formula, space group, system, theory, remark, net spin moment of the cell [μB], largest spin moment on one atom [μB]
Ge3N8Si3, "Pm, #6", "neutral Si vacancy defect (site 3 of 3), 28 atoms/cell", PBE, doubtful, 1.945, 0.605
GeSi5N8, Pm, "neutral N vacancy (site 3 of 8), 28-atom cell", PBE, doubtful, 0.498, 0.071
lithium indium oxide (LiInO2), "P4/nmm, #129", "Mn substituting for Li, with 25% manganese and +1.5% equibiaxial strain parallel to (001) in the ordered crystal's frame", r2SCAN, "doubtful: the moment doesn't fit the electron count, so bands are partly filled on this k-mesh", 4.962, 4.204
Hg2MnS3, "I-4m2, #119", "Bi substituting for Hg, 1 out of 8", PBE+U, doubtful, 0.037, 4.414
K2NbO6Ta, "C2, #5", "N substituting for O (site 1 of 5), 1 out of 18", WC, -, 1, 0.681
CaO2Sr, "R-3m, #166", "N substituting for O, 1 out of 14", PBE, -, 1, 0.914
Al2SSe, "P-6m2, #187", "Sb substituting for Se, 1-in-8 doping, with -2.25% equibiaxial strain parallel to (0001)", r2SCAN+D4, "doubtful: the moment doesn't fit the electron count, so bands are partly filled on this k-mesh", 0.555, 0.169
Ge2N8SiSn3, "Imm2, #44", "Ga substituting for Ge, 1 out of 4", r2SCAN, doubtful, 0.374, 0.058
monoclinic bismuth antimonate, "C2/c, #15", "Pb substituting for Bi, 16.7% Pb substitution", PBE, -, 1, 0.226
F8HfNa3, "Cmcm, #63", "neutral F vacancy defect (next to 2 F and 4 Na), 24 atoms/cell", AM05, -, 1, 0.444
2H-silver gallium oxide, "P63/mmc, #194", "N substituting for O, 25% N substitution", PBE, -, 0.980, 0.512
Sc2InGaN4, R-3m, "neutral Sc vacancy, 32-atom cell", PBE, "doubtful: the moment doesn't fit the electron count, so bands are partly filled on this k-mesh", 1.581, 0.203